Computed values

Q: What does DFT-r2SCAN give for HfTiNbN3 (C2)?
A: The DOS within ~0.4 eV of E_F is 0.357 states/eV per atom.

Q: What does vdW-DF2 give for a neutral missing Se atom in Cd2SSe (R-3m) (28-atom cell)?
A: The DOS within ~0.4 eV of E_F is 0.118 states/eV per atom.

Task: estimate the revPBE result for a neutral interstitial Li atom in Al3N2P (P3m1) (24-atom cell).
Answer: DOS within ~0.4 eV of E_F 0.125 states/eV per atom

Q: What does vdW-DF-C09 give for a substitutional C impurity at the N site in zirconium nitride (ZrN) (P63/mmc) (under +0.8% of biaxial strain in the (0001) plane, 1 in 18)?
A: The DOS within ~0.4 eV of E_F is 0.261 states/eV per atom.

Task: estimate the DFT (LDA) result for neutral antisite Nb on the Ta sublattice (site 1 of 2) in Ta3NbSe8 (P-6m2) (36-atom cell).
Answer: DOS within ~0.4 eV of E_F 0.558 states/eV per atom

Q: What does r2SCAN+D3(BJ) give for SnPt2Se6 (P-3m1)?
A: The DOS within ~0.4 eV of E_F is 0.114 states/eV per atom.

Task: estimate the DFT-PBEsol result for a neutral native Cu interstitial in fcc copper (27-atom cell).
Answer: DOS within ~0.4 eV of E_F 0.262 states/eV per atom

Q: What does DFT-PBE give for a neutral missing O atom (4-fold site) in Bi2RuFeO6 (R3) (30-atom cell) (remark: not the ground state; doubtful)?
A: The DOS within ~0.4 eV of E_F is 0.579 states/eV per atom, the electron spin polarization in an energy window around E_F is 11.32 %, the total magnetic moment per cell is 10.25 μB and the largest on-site spin moment is 3.452 μB.